DFT results

| Crystal | Symmetry | System | Functional | Result |
|---|---|---|---|---|
| Ba$_4$As$_2$S | I$\bar{4}$2d | electrons in the conduction band | r2SCAN + SOC | maximum power factor per unit relaxation time (PF/τ) at 300 K 6.9 ×10¹⁰ W/(m K² s); maximum power factor per unit relaxation time (PF/τ) at 600 K 17 ×10¹⁰ W/(m K² s); maximum power factor per unit relaxation time (PF/τ) at 900 K 26 ×10¹⁰ W/(m K² s) |
| NiGaO$_3$ | P$\bar{1}$ | at 300 kelvin | r2SCAN+U | κ$_L$ along a in a single 100 nm grain 8.4 W/m-K; lattice thermal conductivity κ$_L$ of an individual 100 nm crystallite along the b axis 8.0 W/m-K; lattice thermal conductivity along the c axis within a single 100 nm grain 8.8 W/m-K |